{"formula": "bare (100)-oriented silicon surface with asymmetric dimers in a primitive (2×2) pattern", "case": "Si atom (in CH3Cl2Si; bonded to C and 2 Cl, and to Si of the surface) of reacted SiMeCl3 (split into CH3Cl2Si (on Si) and Cl (on Si)), adsorption density 0.85 nm⁻²", "xc": "r²SCAN on r²SCAN+rVV10 geometries", "remark": "other products may be lower", "Bader atomic charge q(Si) in the electronic ground state [e]": 1.95, "Bader charge of Si with the core hole (hole charge included) [e]": 1.14, "gain in QTAIM electron population of the adsorbate due to the core hole (exaggerates the charge transfer)": 0.66}
{"formula": "amorphous SiO2 with a surface OH density of 4.1 nm⁻²", "case": "surface Si atom (bonded to 3 O, and to O of the adsorbate; 1.6 Å below the adsorbate-free surface's top heavy atom) beside reacted Hf(OEt)4 (split into C6H15HfO3 (on O) and C2H5O (on Si)), adsorption density 0.34 nm⁻²", "xc": "r²SCAN on r²SCAN+rVV10 geometries", "remark": "one small patch, and a learned potential made the glass; the surface is metastable, as it has a lower form; other products may be lower", "Bader atomic charge q(Si) in the electronic ground state [e]": 3.23, "Bader charge of Si with the core hole (hole charge included) [e]": 3.49}
{"formula": "pristine CoSi2(111) terminated by a complete Si–Co–Si triple layer", "case": "surface Si atom (bonded to 3 Co and 3 Si, and to O of the adsorbate; 0.1 Å below the adsorbate-free surface's top heavy atom) beside reacted AlMe2(OiPr) (split into C4H10AlO (on Co and Si) and CH3 (on Si)), adsorption density 0.91 nm⁻²", "xc": "r²SCAN on r²SCAN+rVV10 geometries", "remark": "other products may be lower", "Bader atomic charge q(Si) in the electronic ground state [e]": 1.03, "Bader charge of Si with the core hole (hole charge included) [e]": 0.17}
{"formula": "bare β-Si3N4(0001)", "case": "surface Si atom (bonded to 3 N, and to Cl of the adsorbate; 0.3 Å below the adsorbate-free surface's top heavy atom; one of 2 alike) beside intact adsorbed SiCl4, coverage 0.67 per nm²", "xc": "r²SCAN on r²SCAN+rVV10 geometries", "remark": "the surface is metastable, as it has a lower form; at best metastable, as a reacted form is lower", "Bader atomic charge q(Si) in the electronic ground state [e]": 2.99, "Bader charge of Si with the core hole (hole charge included) [e]": 2.79, "full span of initial-state Si 2p3/2 XPS shifts within the set of like atoms (highest − lowest) [eV]": 0.18}